Simulation summary

Task: estimate the PET-OMat-S+D3(BJ) (machine-learned potential) result for Ga₄Al₂P₃As₃ [P3m1, No. 156] (remark: without LO-TO splitting).
Answer: maximum zone-center phonon frequency (no LO-TO splitting) 451 1/cm